formula; symmetry; case; experiment; theory; remark; E_f [eV atom⁻¹]
ScBiFe2O6; R3, no. 146; in the ferromagnetic phase; -; LAK; doubtful: it includes the strain energy of another functional's geometry; -1.96
Ta3NbC4; Cmmm, no. 65; -; -; DFT-PBEsol; -; -0.67
Al2SeS; P-6m2; -; -; r2SCAN+rVV10; -; -0.93
WMo2ReS8; P3m1, no. 156; -; -; PBE+D3(BJ); -; -0.85
Pb2Si3Ge5; R3m, no. 160; -; -; PET-MAD-S 1.6 (machine-learned potential); -; 0.19
chromium nitride; P63mc, no. 186; -; CrN (Fm-3m): formation enthalpy -29.8 kcal/mol (298 K); DFT-r2SCAN; doubtful: it includes the strain energy of another functional's geometry; -0.50
Ba2RuTaO6; P4/mmm, no. 123; -; -; AM05; -; -2.57
HfZrH4; Imma, no. 74; -; -; DFT-PBEsol; doubtful: the cells may differ in a second way, such as a distortion that only some of them made, so their differences needn't come from the stated change; -0.63
ScInO3; R32, no. 155; R32 atomic arrangement with 12% mixed pairs; -; DFT-PBEsol; -; -2.63
LaNbS4; I-4m2, no. 119; -; -; MACE-MPA-0 (machine-learned potential); -; -1.15
HfVO4; P21/c, no. 14; -; -; DFT-PBE; -; -2.92
LuSc3AlN5; R3m; -; -; MACE-MPA-0 (machine-learned potential); -; -1.75